{"formula": "o-HfO2", "sg": "Pca21, No. 29", "case": "diffusion of the C(O)-V(O) complex, path: the lowest for long-range travel along one line, charge 0", "xc": "HSE", "remark": "not checked against measurements", "migration barrier Em [eV]": 1.54}
{"formula": "Al3Sc", "sg": "Pm-3m, No. 221", "case": "sodium diffusing by the vacancy mechanism, on Al's site, paired with a vacancy of Al", "xc": "RPBE on r²SCAN geometries", "remark": "not checked against measurements; activation energies built on it missed their lab check", "barrier to long-range 3D migration [eV]": 0.98, "peak energy of the highest impurity–vacancy exchange step, measured from the most strongly bound impurity–vacancy pair [eV]": 0.23}
{"formula": "TiB2", "sg": "P6/mmm", "case": "Ag migration by the interstitial mechanism", "xc": "optB86b-vdW on r²SCAN geometries", "remark": "not checked against measurements", "migration energy in the (001) plane [eV]": 1.91, "barrier to long-range 3D migration [eV]": 2.55, "relative energy of the true interstitial configuration, referenced to the most stable configuration with the atom on a host site [eV]": 1.45, "interstitial migration energy Em along a path that never takes a substitutional site [eV]": 0.45}
{"formula": "CuAl", "sg": "C2/m, No. 12", "case": "aluminum interstitial (Al(i)), cell with β = 125°", "xc": "r²SCAN", "remark": "this method missed its lab check on diffusion in compounds; its lowest form is Al on Cu's site plus Cu interstitial", "migration energy along the b axis [eV]": 0.94, "Qb (formation plus migration), stoichiometric composition at 300 °C [eV]": 1.83, "migration barrier along the b axis relative to the lowest metastable state on the path [eV]": 0.28, "migration energy along the c axis [eV]": 1.28, "c-axis diffusion activation energy Q, E_f + Em, stoichiometric composition at 300 °C [eV]": 2.17, "migration barrier along the c axis relative to the lowest metastable state on the path [eV]": 0.63}